Q: What does r²SCAN give for Al$_{2}$InP$_{2}$Sb (space group I$\bar{4}$m2, tetragonal) (at p = 2 GPa)?
A: The cell length a is 4.093 angstrom, the c lattice constant is 17.42 angstrom, the calculated density is 4.012 g/cm3, the mean NN distance is 2.454 angstrom, the minimum first-shell coordination distance d$_{min}$ of In is 2.539 angstrom and the maximum first-shell bond length around indium is 2.539 angstrom.